Computed values

We ran rev-vdW-DF2 on a bilayer of α-In2Se3-type Al2Te3 (fourfold side down) on α-In2Se3-type Al2Te3 (fourfold side up) in AcBbA BaAcB stacking (sites lettered from the bottom, anions in capitals) (remark: not checked against measurements) and found that its interlayer C-mode frequency (rigid-layer approximation) is 11.0 cm⁻¹ and its rigid-layer LBM frequency is 21.1 cm⁻¹.